Compound	Space group	System	Method	Remark	Equilibrium Ea for N-vacancy-assisted diffusion from the ground-state site, V-rich [eV]	Activation energy for N-vacancy-mediated diffusion at equilibrium under N-rich conditions, referenced to the most stable site [eV]
hexagonal VN	P-6m2	Fe in solid solution, chemical potentials bounded by the elemental phases or spontaneous vacancy formation, competing compounds not considered	r2SCAN	this method missed its lab check; this route is in doubt	6.01	14.14